DFT results

At the SevenNet-0 (machine-learned potential) level, ordered Ta0.25Nb0.75O2 in Cmmm, orthorhombic (remark: without LO-TO splitting) shows a highest Γ-point phonon frequency of 601 cm^-1.
According to GFN1-xTB (tight binding), a sheet of BN (remark: without LO-TO splitting) has a highest Γ-point phonon frequency of 1254 cm^-1.
At the PET-MAD-S 1.6 (machine-learned potential) level, CdCsI2Br in Pmmm, orthorhombic (-1.2% uniaxial deformation along [010]) (remark: without LO-TO splitting) shows a highest Γ-point phonon frequency of 166 cm^-1.
According to SevenNet-l3i5+D3(BJ) (machine-learned potential), chalcopyrite SnCdAs2 in I-42d, tetragonal (remark: without LO-TO splitting) has a highest Γ-point phonon frequency of 209 cm^-1.
At the rigid-ion Morse (force field) level, TiZrBa2O6 in Amm2, orthorhombic (+2% equibiaxial strain in (100)) (remark: doubtful; without LO-TO splitting) shows a highest Γ-point phonon frequency of 764 cm^-1.
According to MACE-MPA-0+D3(BJ) (machine-learned potential), P-AuBr (remark: without LO-TO splitting) has a highest Γ-point phonon frequency of 243 cm^-1.
At the PET-OMat-S (machine-learned potential) level, AlInBN3 in P3m1, trigonal (remark: without LO-TO splitting) shows a highest Γ-point phonon frequency of 1191 cm^-1.
At the PET-OMat-S+D3(BJ) (machine-learned potential) level, BiPN2Cl4 in Cm, monoclinic (remark: without LO-TO splitting) shows a highest Γ-point phonon frequency of 966 cm^-1.
At the PBE level, MgKF3 fluoroperovskite (-0.5% equibiaxial strain in (110)) (remark: without LO-TO splitting) shows a highest Γ-point phonon frequency of 445 cm^-1. Experiment gives unstrained MgKF3 (cubic perovskite, Pm-3m) a highest zone-centre phonon of 498 cm⁻¹ (highest of three infrared-active f1u modes, infrared absorption).
At the PBEsol level, CuPt-ordered Ga0.5Al0.5As in R3m, rhombohedral (remark: without LO-TO splitting) shows a highest Γ-point phonon frequency of 358 cm^-1.
At the MACE-MPA-0 (machine-learned potential) level, NbAlCd2S6 in R3, rhombohedral (remark: without LO-TO splitting) shows a highest Γ-point phonon frequency of 344 cm^-1.
At the Tersoff (force field) level, Ge5Si9 in R3m, rhombohedral (remark: without LO-TO splitting) shows a highest Γ-point phonon frequency of 518 cm^-1.